DFT results

[r2SCAN+rVV10] nickel iron aluminum sulfide (NiFeAl2S5) (P2221): theoretical band gap Eg = 0.00 eV
[r2SCAN+rVV10] nickel bismuth nitride (Ni3BiN) (I4/mmm): theoretical band gap Eg = 0.00 eV
[r²SCAN] magnesium selenide (MgSe) (P-43m): theoretical band gap Eg = 3.33 eV; vs experimental value: MgSe (zinc blende, F-43m): band gap 4.05 eV (300 K)
[r2SCAN+rVV10] CuGaSiP3 (Pnnm), no spin: theoretical band gap Eg = 0.00 eV
[r2SCAN+rVV10] chromium tin phosphide (CrSn3P4) (P2/c): theoretical band gap Eg = 0.00 eV
[r2SCAN0] Ca3La3(BO3)5 (P63mc): theoretical band gap Eg = 7.71 eV
[r²SCAN] Ba2Sn intermetallic (Fm-3m): theoretical band gap Eg = 0.33 eV
[r2SCAN+rVV10] HgTe (Pnnm): theoretical band gap Eg = 0.44 eV; vs experimental value: HgTe (phase not stated): band gap 0.0 eV (zero-gap material)